Computed values

a free-standing (101) film of 5 cation layers cut from tetragonal (P42/nmc) Hf0.5Zr0.5O2, indexed on a 3.6 × 3.6 × 5.2 Å cell, Hf and Zr in alternate planes, with 5 H2O taken up on each face per 45 Å² cell by one-shot HSE06 on r²SCAN+rVV10 orbitals and geometries (remark: the same calculation in r2SCAN+rVV10 missed its lab check; the bare film is only metastable; it may have no barrier to the lower form; only metastable) => ΔE per adsorbed H2O with respect to the clean film (negative when adsorption is favored) -0.877 eV
isolated slab with 6 metal-atom layers built from bulk antipolar Pbca ZrO2 in the (100) orientation, indices for (a, b, c) = (10.1, 5.3, 5.1) Å, substitutional NH on O sites, 2 per 27 Å² on each side by r²SCAN on r²SCAN+rVV10 geometries (remark: not checked against measurements; the bare film is only metastable) => E_sub per O replaced by NH (referenced to the clean slab, NH3 consumed, H2O formed, negative if favored) 0.953 eV
free-standing (100) slab of polar orthorhombic (Pca21) HfO2 with 6 cation layers, polarization along c, NH substituted for O on both surfaces, 1 per surface per 25 Å² cell by r²SCAN+rVV10 (remark: not checked against measurements; the bare film is only metastable) => E_sub per O replaced by NH (referenced to the clean slab, NH3 consumed, H2O formed, negative if favored) 1.013 eV